Computed values

BiAs3 (R-3m, #166) / r²SCAN+rVV10 / arsenic 4p occupation number per atom 3.3 / band center ε_4p − EF of occupied As states -3.77 eV
C15H19IN2O2S (P-1, #2) / r²SCAN+rVV10 / nitrogen 2p occupation number per atom 3.3 / occupied N 2p band center relative to the valence band maximum -6.43 eV / sulfur 3p occupation number per atom 1.4 / occupied S 3p band center relative to the valence band maximum -7.88 eV / iodine 5p occupation number per atom 5.7 / occupied I 5p band center relative to the valence band maximum -0.40 eV
Y12Cu5In (Immm) / r2SCAN meta-GGA / indium 5p occupation number per atom 2.8 / band center ε_5p − EF of occupied In states -1.55 eV
BaSrNi2O6 (P-6m2, #187) / r²SCAN+U / barium 5p occupation number per atom 5.9 / occupied Ba 5p band center relative to the valence band maximum -10.22 eV / nickel 3d occupation number per atom 8.0 / occupied Ni 3d band center relative to the valence band maximum -3.68 eV / oxygen 2p occupation number per atom 5.0 / occupied O 2p band center relative to the valence band maximum -2.29 eV
HfNiAuAl (P-3m1, #164) / r2SCAN meta-GGA / hafnium 5d occupation number per atom 3.1 / band center ε_5d − EF of occupied Hf states -2.90 eV / nickel 3d occupation number per atom 8.8 / band center ε_3d − EF of occupied Ni states -2.39 eV / gold 5d occupation number per atom 9.5 / band center ε_5d − EF of occupied Au states -5.97 eV
HfZrIr2Sb2 (Pm) / r2SCAN meta-GGA / hafnium 5d occupation number per atom 3.0 / occupied Hf 5d band center relative to the valence band maximum -2.41 eV / zirconium 4d occupation number per atom 3.0 / occupied Zr 4d band center relative to the valence band maximum -2.25 eV / iridium 5d occupation number per atom 8.1 / occupied Ir 5d band center relative to the valence band maximum -2.87 eV
C14H17BrCl2N2S (P-1) / r²SCAN+rVV10 / sulfur 3p occupation number per atom 3.8 / occupied S 3p band center relative to the valence band maximum -3.82 eV / bromine 4p occupation number per atom 5.7 / occupied Br 4p band center relative to the valence band maximum -0.73 eV / chlorine 3p occupation number per atom 5.1 / occupied Cl 3p band center relative to the valence band maximum -3.30 eV
BiAlTeO6 (P312) / r2SCAN meta-GGA / bismuth 6s occupation number per atom 1.9 / occupied Bi 6s band center relative to the valence band maximum -8.24 eV / bismuth 6p occupation number per atom 1.2 / occupied Bi 6p band center relative to the valence band maximum -4.37 eV / aluminum 3p occupation number per atom 0.6 / occupied Al 3p band center relative to the valence band maximum -4.47 eV
orthorhombic EuMnO3 / r²SCAN+U / oxygen 2p occupation number per atom 4.9 / band center ε_2p − EF of occupied O states -3.91 eV
UMn5P3 (Pnma, #62) / r2SCAN meta-GGA / uranium 6d occupation number per atom 3.1 / uranium 5f occupation number per atom 3.0 / band center ε_5f − EF of occupied U states -0.71 eV / manganese 3d occupation number per atom 5.8 / band center ε_3d − EF of occupied Mn states -2.55 eV / phosphorus 3p occupation number per atom 3.8
Ca2Au3ZnGa4 (P-4m2, #115) / r2SCAN meta-GGA / gold 5d occupation number per atom 9.6 / band center ε_5d − EF of occupied Au states -5.26 eV / zinc 3d occupation number per atom 10 / band center ε_3d − EF of occupied Zn states -7.49 eV / gallium 4s occupation number per atom 1.4 / band center ε_4s − EF of occupied Ga states -6.47 eV
TlInPo2 (I4/mcm) / r²SCAN+rVV10 / indium 5p occupation number per atom 1.7 / occupied In 5p band center relative to the valence band maximum -4.24 eV / polonium 6p occupation number per atom 4.2 / occupied Po 6p band center relative to the valence band maximum -2.13 eV
CePt2B (P6222) / r2SCAN meta-GGA / cerium 5d occupation number per atom 2.1 / band center ε_5d − EF of occupied Ce states -3.42 eV / cerium 4f occupation number per atom 1.2 / band center ε_4f − EF of occupied Ce states -0.58 eV / platinum 5d occupation number per atom 8.8 / band center ε_5d − EF of occupied Pt states -3.97 eV
Fe8Co2Rh (C2/m) / r2SCAN meta-GGA / iron 3d occupation number per atom 6.7 / band center ε_3d − EF of occupied Fe states -2.66 eV / cobalt 3d occupation number per atom 7.7 / band center ε_3d − EF of occupied Co states -2.80 eV / rhodium 4d occupation number per atom 8.4 / band center ε_4d − EF of occupied Rh states -3.15 eV
Ti4GeSiN2 (P-6m2) / r2SCAN meta-GGA / titanium 3d occupation number per atom 2.8 / band center ε_3d − EF of occupied Ti states -2.96 eV / germanium 4s occupation number per atom 1.4 / band center ε_4s − EF of occupied Ge states -9.18 eV / germanium 4p occupation number per atom 2.9 / band center ε_4p − EF of occupied Ge states -3.79 eV
Pb8MnSi6O21 (R-3c, #167) / r²SCAN+U / lead 6s occupation number per atom 1.8 / occupied Pb 6s band center relative to the valence band maximum -5.91 eV / lead 6p occupation number per atom 1.0 / occupied Pb 6p band center relative to the valence band maximum -3.60 eV / manganese 3d occupation number per atom 5.2 / occupied Mn 3d band center relative to the valence band maximum -1.92 eV
ScHf3Ni12 (P4/mmm, #123) / r2SCAN meta-GGA / scandium 3d occupation number per atom 2.1 / band center ε_3d − EF of occupied Sc states -2.46 eV / hafnium 5d occupation number per atom 3.3 / band center ε_5d − EF of occupied Hf states -3.20 eV / nickel 3d occupation number per atom 8.9 / band center ε_3d − EF of occupied Ni states -1.91 eV
Zn2In2Ga3 (C2/m, #12) / r2SCAN meta-GGA / gallium 4s occupation number per atom 1.3 / band center ε_4s − EF of occupied Ga states -5.55 eV / gallium 4p occupation number per atom 2.1 / band center ε_4p − EF of occupied Ga states -4.03 eV
C9H9Br3 (P-1) / r²SCAN+rVV10 / carbon 2p occupation number per atom 3.1 / hydrogen 1s occupation number per atom 0.7 / occupied H 1s band center relative to the valence band maximum -4.97 eV / bromine 4p occupation number per atom 5.1 / occupied Br 4p band center relative to the valence band maximum -2.39 eV
TlCuSbTe3 (P21/m) / r²SCAN+rVV10 / thallium 6s occupation number per atom 1.9 / band center ε_6s − EF of occupied Tl states -5.00 eV / thallium 6p occupation number per atom 1.2 / copper 3d occupation number per atom 9.8 / band center ε_3d − EF of occupied Cu states -2.48 eV / antimony 5s occupation number per atom 1.9
CaLa2Te3 (Immm, #71) / r²SCAN+rVV10 / lanthanum 5d occupation number per atom 2.2 / lanthanum 4f occupation number per atom 0.2 / band center ε_4f − EF of occupied La states -2.25 eV / tellurium 5s occupation number per atom 1.7 / band center ε_5s − EF of occupied Te states -12.24 eV / tellurium 5p occupation number per atom 4.7
LaFe2Ni3 (P6/mmm, #191) / r2SCAN meta-GGA / lanthanum 5d occupation number per atom 2.6 / band center ε_5d − EF of occupied La states -3.05 eV / lanthanum 4f occupation number per atom 0.2 / band center ε_4f − EF of occupied La states -2.02 eV / iron 3d occupation number per atom 6.6 / band center ε_3d − EF of occupied Fe states -3.41 eV
C16H14F3N5O (P2_1, #4) / r²SCAN+rVV10 / nitrogen 2p occupation number per atom 3.5 / occupied N 2p band center relative to the valence band maximum -3.89 eV / fluorine 2p occupation number per atom 5.3 / occupied F 2p band center relative to the valence band maximum -5.82 eV
Zn2InSbO6 (C2/c, #15) / r2SCAN meta-GGA / zinc 3d occupation number per atom 9.9 / occupied Zn 3d band center relative to the valence band maximum -4.21 eV / indium 5s occupation number per atom 0.6 / occupied In 5s band center relative to the valence band maximum -5.29 eV / indium 5p occupation number per atom 0.7 / occupied In 5p band center relative to the valence band maximum -3.58 eV
C15H15NO2 (P-1, #2) / r²SCAN+rVV10 / carbon 2p occupation number per atom 2.7 / occupied C 2p band center relative to the valence band maximum -5.42 eV / hydrogen 1s occupation number per atom 0.6 / occupied H 1s band center relative to the valence band maximum -6.17 eV / oxygen 2p occupation number per atom 4.7 / occupied O 2p band center relative to the valence band maximum -4.47 eV
MgCrB14 (Imma, #74) / r2SCAN meta-GGA / chromium 3d occupation number per atom 4.9 / band center ε_3d − EF of occupied Cr states -3.00 eV / boron 2p occupation number per atom 2.4 / band center ε_2p − EF of occupied B states -6.30 eV
BiRuTe (P2_1/c, #14) / r2SCAN meta-GGA / tellurium 5s occupation number per atom 1.7 / occupied Te 5s band center relative to the valence band maximum -11.93 eV / tellurium 5p occupation number per atom 4.0 / occupied Te 5p band center relative to the valence band maximum -3.83 eV
CdAl2Cl8 (Pc, #7) / r²SCAN+rVV10 / cadmium 4d occupation number per atom 10 / occupied Cd 4d band center relative to the valence band maximum -6.85 eV / aluminum 3p occupation number per atom 1.5 / chlorine 3p occupation number per atom 5.5 / occupied Cl 3p band center relative to the valence band maximum -1.60 eV
VO(H2PO4)2 (P4/ncc, #130) / r²SCAN+U / oxygen 2p occupation number per atom 5.0 / occupied O 2p band center relative to the valence band maximum -4.41 eV
Sr2NiZn6 (P-3m1) / r2SCAN meta-GGA / nickel 3d occupation number per atom 9.1 / band center ε_3d − EF of occupied Ni states -1.56 eV / zinc 3d occupation number per atom 10 / band center ε_3d − EF of occupied Zn states -7.40 eV
Pd3PtIn2Te6 (P-3m1) / r²SCAN+rVV10 / indium 5p occupation number per atom 1.5 / tellurium 5s occupation number per atom 1.8 / band center ε_5s − EF of occupied Te states -11.88 eV / tellurium 5p occupation number per atom 4.1 / band center ε_5p − EF of occupied Te states -3.64 eV
Co2Ni3 (C2/m, #12) / r2SCAN meta-GGA / cobalt 3d occupation number per atom 7.7 / band center ε_3d − EF of occupied Co states -2.99 eV / nickel 3d occupation number per atom 8.8 / band center ε_3d − EF of occupied Ni states -2.32 eV